Simulation summary

| compound | space group | method | remark | result |
|---|---|---|---|---|
| Ag8Te | I4/mmm, #139 | r2SCAN | - | mean atoms-in-molecules (AIM) basin volume for Ag 17.8 Å³; mean atoms-in-molecules (AIM) basin volume for Te 24.8 Å³ |
| Au2Ba2Bi | Immm, #71 | r2SCAN+rVV10 | - | Re(ε) at 633 nm 3.8; imaginary permittivity ε″ at 633 nm 14 |
| Bi2MgSr | I4/mmm, #139 | r2SCAN+rVV10 | - | shortest Mg–Bi distance 2.96 Å; NN Bi–Bi separation 3.25 Å; shortest Sr–Bi distance 3.51 Å |
| Al8MgY3 | P3m1, #156 | r2SCAN | - | average partial charge on yttrium by Bader partitioning 1.38 e; average partial charge on magnesium by Bader partitioning 1.51 e; average partial charge on aluminum by Bader partitioning -0.71 e |
| SrVOF5 | Pbcm | r2SCAN + SOC | - | valence-band spin-splitting energy 0.00 meV; coefficient α of the SOC-induced valence-band spin splitting 0.00 eV Å; spin-splitting energy ΔE (CB) 0.00 meV; spin-splitting strength α in the conduction band 0.00 eV Å |
| F10NaSr4 | C2/m, #12 | r2SCAN shifted to the HSE06 gap | - | index of refraction for b-polarized light (589 nm) 1.44; n(589 nm) at 36° from c 1.44; principal refractive index at 589 nm (30° from a) 1.66 |
| CuIrS4Sn | Imma, #74 | r2SCAN | - | elastic stiffness C44 59.3 GPa; elastic stiffness C55 54.6 GPa; elastic stiffness C66 41.2 GPa |
| Br2Cu2IRb | P2_1/m, #11 | r2SCAN+rVV10 | - | average partial charge on rubidium by Bader partitioning 0.85 e; average partial charge on copper by Bader partitioning 0.42 e; average partial charge on iodine by Bader partitioning -0.38 e; average partial charge on bromine by Bader partitioning -0.65 e |
| C18H14N4O6Zn | P-1 | r2SCAN+rVV10 shifted to the HSE06 gap | - | calculated offset of the absorption onset above the band gap 0.13 eV; threshold energy for direct absorption of 10 per micrometer 2.57 eV; coefficient of direct absorption for 589 nm light 0.00 per μm; theoretical maximum power conversion efficiency of a 0.5 μm thick solar cell from direct absorption 16.8 % |
| Bi12Pd4Sr | Im-3, #204 | r2SCAN+rVV10 | - | elastic stiffness C11 113 GPa; elastic stiffness C12 48.1 GPa; elastic stiffness C44 12.2 GPa |
| As2BaBi | C2/m, #12 | r2SCAN+rVV10 | - | calculated energy gap including spin-orbit interaction 0.00 eV |
| Cu3Pt4Zn | I4/mmm, #139 | r2SCAN | metallic, and in good metals electrons carry most of the heat | ratio of bulk to shear moduli (K/G) 3.06; longitudinal elastic wave velocity (v_l) 4.37 km/s; shear-wave speed c_s 2.09 km/s; v_m 2.35 km/s; Θ_D 292 K; minimum phonon thermal conductivity 0.83 W/(m K) |